## Si(111), with one H on each top Si atom, then modified (added H: 6.9 per nm²), recoil ejection of SiH3 from the surface, kick along the outward normal to the group SiH3 as a whole, which has 1 Si-Si bond to the surface and whose Si lies 0.68 Å below the highest atom, 1.15 nm² cell at 0 K
DFT (r2SCAN) results
remark: this method missed its lab check on differences between elements' cohesive energies
unrelaxed binding energy of SiH3 (cost of removal as a neutral unit, all atoms fixed): 2.87 eV

## β-Si3N4(0001) with 6.0 Cl and 6.0 NH per nm², recoil ejection of Cl from the surface, kick along the outward normal to the Cl atom, which has 1 Cl-Si bond to the surface and is outermost, 1.50 nm² cell at 0 K
HSE06 on r2SCAN geometries results
remark: not checked against measurements
unrelaxed binding energy of Cl (cost of removal as a neutral atom, all atoms fixed): 4.79 eV

## bare Ge(111), with adatoms and rest atoms (2×2), recoil ejection of Ge from the surface, kick along the outward normal to the Ge atom, which has 3 Ge-Ge bonds to the surface and lies 0.73 Å below the highest atom, 1.66 nm² cell at 0 K
HSE06 on r2SCAN geometries results
remark: the same calculation in r2SCAN missed its lab check on differences between elements' cohesive energies
unrelaxed binding energy of Ge (cost of removal as a neutral atom, all atoms fixed): 5.46 eV

## initially bare TiN(100), then modified (added O: 1.4 per nm²), recoil ejection of O from the surface, kick along the outward normal to the O atom, which has 1 O-Ti bond to the surface and is outermost, 0.71 nm² cell at 0 K
RPBE on r2SCAN geometries results
remark: not checked against measurements; may be of another electronic state than r2SCAN's
unrelaxed binding energy of O (cost of removal as a neutral atom, all atoms fixed): 7.38 eV

## clean Si0.5Ge0.5(100) with the p(2×2) buckled-dimer reconstruction, recoil ejection of Si from the surface, kick along the outward normal to the Si atom, which has 3 Si-Ge bonds to the surface and lies 0.88 Å below the highest atom, 1.22 nm² cell at 0 K
PBEsol on r2SCAN geometries results
remark: not checked against measurements
unrelaxed binding energy of Si (cost of removal as a neutral atom, all atoms fixed): 6.21 eV

## chlorinated monoclinic HfO2(-111), with 2.3 terminal Cl and 6.9 bridging Cl per nm², recoil ejection of Cl from the surface, kick along the outward normal to the Cl atom, which has 2 Cl-Hf bonds to the surface and lies 0.69 Å below the highest atom, 1.31 nm² cell at 0 K
HSE06 on r2SCAN geometries results
remark: not checked against measurements
unrelaxed binding energy of Cl (cost of removal as a neutral atom, all atoms fixed): 5.22 eV

## amorphous SiO2 with 4.1 Si-CH3 per nm², recoil ejection of O from the surface, kick along the outward normal to the O atom, which has 2 O-Si bonds to the surface and lies 1.86 Å below the highest atom, 1.45 nm² cell at 0 K
HSE06 on r2SCAN geometries results
remark: not checked against measurements; a learned potential made the glass
unrelaxed binding energy of O (cost of removal as a neutral atom, all atoms fixed): 8.85 eV

## initially clean Cu(100) with 1.0 Cl atoms added per nm², recoil ejection of Cl from the surface, kick along the outward normal to the Cl atom, which has 4 Cl-Cu bonds to the surface and is outermost, 1.01 nm² cell at 0 K
r2SCAN+rVV10 on r2SCAN geometries results
remark: the same calculation in r2SCAN missed its lab check on differences between elements' cohesive energies
unrelaxed binding energy of Cl (cost of removal as a neutral atom, all atoms fixed): 3.78 eV

## 4H-SiC(000-1), with one H on each top C atom, recoil ejection of CH from the surface, kick along the outward normal to the group CH as a whole, which has 3 C-Si bonds to the surface and whose C lies 1.10 Å below the highest atom, 0.98 nm² cell at 0 K
RPBE on r2SCAN geometries results
remark: not checked against measurements
unrelaxed binding energy of CH (cost of removal as a neutral unit, all atoms fixed): 9.63 eV

## bare GaN(10-10) surface, recoil ejection of N from the surface, kick 25° from the outward normal at a random open azimuth to the N atom, which has 3 N-Ga bonds to the surface and is outermost, 0.99 nm² cell at 0 K
HSE06 on r2SCAN geometries results
remark: not checked against measurements
unrelaxed binding energy of N (cost of removal as a neutral atom, all atoms fixed): 6.98 eV

## bare Al(100) slab, recoil ejection of Al from the surface, kick 25° from the outward normal at a random open azimuth to the Al atom, which has 8 Al-Al bonds to the surface and is outermost, 1.27 nm² cell at 0 K
RPBE on r2SCAN geometries results
remark: the same calculation in r2SCAN missed its lab check on differences between elements' cohesive energies
unrelaxed binding energy of Al (cost of removal as a neutral atom, all atoms fixed): 3.66 eV

## bare GaAs(110) surface, recoil ejection of As from the surface, kick along the outward normal to the As atom, which has 3 As-Ga bonds to the surface and is outermost, 1.35 nm² cell at 0 K
RPBE on r2SCAN geometries results
remark: not checked against measurements
unrelaxed binding energy of As (cost of removal as a neutral atom, all atoms fixed): 4.94 eV

## AlN(10-10), with one F on each top Al and one H on each top N, recoil ejection of NH from the surface, kick along the outward normal to the group NH as a whole, which has 3 N-Al bonds to the surface and whose N lies 1.60 Å below the highest atom, 0.93 nm² cell at 0 K
RPBE on r2SCAN geometries results
remark: not checked against measurements
unrelaxed binding energy of NH (cost of removal as a neutral unit, all atoms fixed): 7.24 eV

## fluorinated α-Al2O3(1-102), with 8.2 terminal F and 8.2 bridging F per nm², recoil ejection of F from the surface, kick along the outward normal to the F atom, which has 1 F-Al bond to the surface and lies 0.01 Å below the highest atom, 1.22 nm² cell at 0 K
HSE06 on r2SCAN geometries results
remark: not checked against measurements
unrelaxed binding energy of F (cost of removal as a neutral atom, all atoms fixed): 6.76 eV

## fluorinated monoclinic ZrO2(001), with 7.5 bridging F per nm², recoil ejection of O from the surface, kick along the outward normal to the O atom, which has 2 O-Zr bonds to the surface and lies 0.22 Å below the highest atom, 1.07 nm² cell at 0 K
DFT (r2SCAN) results
remark: not checked against measurements
unrelaxed binding energy of O (cost of removal as a neutral atom, all atoms fixed): 9.35 eV